Computed values

At the r2SCAN+rVV10 level, Hg2CdO2(SO4) in P-1 shows a ρ of 7.40 g/cm³, an E_hull (compound itself excluded from the hull) of -22 meV atom⁻¹ and a cohesion energy of 3.45 eV per atom. According to phonons alone in PBEsol, with the spins held in order, at 300 K, Fe8Al3 in No. 166 has a mean free path of conduction electrons at 300 K limited by lattice vibrations alone of 9.6 nm and a ρph(300 K) of 19.24 μΩ-cm.